First-principles data

Within PBEsol, the band of the Si-O stretch of OH bonded to Si (mixed with the motion of the slab's own bonds; the lower in wavenumber of 2 such; 4 modes per cell) at the reacting site before the step O-H* + O-Ru(C5H5)* → (O)2Ru* + CpH (earlier: RuCp2 binds at O-H and loses Cp as CpH) on amorphous SiO2 with 4.1 OH per nm² (1.5 nm² cell) (remark: one small patch, and a learned potential made the glass) is found to have a mean length of the stretching bonds of 1.633 Å.